Calculations on Cl in place of one Ni atom 5.0 Å below the Ni/Si-terminated NiSi(010) surface (axes b < a < c) with r2SCAN+rVV10 on rescaled rev-vdW-DF2 geometries (remark: the same calculation in rev-vdW-DF2 missed its lab check on pure metals) yield a formation energy of substitutional Cl on the Ni site, with μ_Cl from gas-phase HCl − ½ H2 and μ_Ni from ferromagnetic bulk Ni of 5.60 eV.